r2SCAN+rVV10 gives a single Cu atom on free-standing graphene with a single C vacancy (biaxial tension, 2%) (at the site where it adsorbs) a Bader charge of Cu of 0.65 e, a Hirshfeld moment of Cu of 0.84 μB, a net spin moment of 3 μB and a shortest Cu-C distance of 1.85 Å.